Calculated properties

According to r²SCAN, In2KCSb (P4mm) (biaxial ε∥ = -1.5%, (001) plane) has a strain along the (001) plane normal of 2.596 %.
Experiment gives FePt3 (Pm-3m) an ordered moment of 3.3 μB (Cu3Au type, for Fe, atomically ordered, neutron diffraction). At the PBEsol level, L12 FePt3 (remark: not the ground state) shows an average DOS within approximately ±0.2 eV of the Fermi level of 1.107 states/eV per atom, an avg. Fermi velocity vF of 3.042 10⁵ m/s, a DOS spin polarization near EF of -36.42 % and a highest spin moment of any atom of 3.268 μB.
At the LDA level, ordered Sr0.5Ca0.5ZrO3 (P4/mmm) (remark: doubtful) shows a directionally averaged hole effective mass (harmonic mean) of 1.255 m_e.
According to r²SCAN, LaBaLiTeO6 (F-43m) (at 8 GPa) has a unit-cell parameter a of 7.843 angstrom, a crystal density of 6.976 g/cm3, an average nearest-neighbor distance ⟨dNN⟩ of 2.089 angstrom, a shortest Ba–neighbor distance in the first coordination shell of 2.774 angstrom, a largest Ba–ligand distance in the first coordination shell of 2.774 angstrom and a ΔV/V of -5.762 %.
At the PBE level, PdIrTi2Si4 (Pm) (biaxial ε∥ = -3%, (001) plane) shows an average volume per atom of 15 Å³/atom.
At the PBE+D3(BJ) level, Ta2WMoSe8 (P3m1) shows a calculated Eg of 0.0 eV.
According to PBEsol, ordered Hf0.5Zr0.5O2 (P2_1) (biaxial ε∥ = -3.6%, (001) plane) has an electron effective mass m* of 1.61 m_e.
According to PBE, NbTaHfC3 (P3m1) has an average DOS within approximately ±0.2 eV of the Fermi level of 0.269 states/eV per atom.
As measured, FeCo (Pm-3m) has a saturation moment per atom of 2.4 μB (nearly complete atomic order). According to LDA, FeCo (Pm-3m) has a total magnetic moment per atom of 2.2 μB per atom.
According to EAM (force field), Co6WTa (P-6m2) (biaxial ε∥ = -0.75%, (11-20) plane) has a total energy per atom referenced to zero strain of -2.986 meV/atom and a mean in-plane stress σ∥ (positive = tensile) of 2.074 GPa.
At the r²SCAN level, La2K2Si3O10 (I4/mmm) shows a heat of formation of -2.9 eV atom⁻¹.
At the PBE level, CuRb4AsBr3 (P-6m2) shows a heat of formation of -1.2 eV atom⁻¹.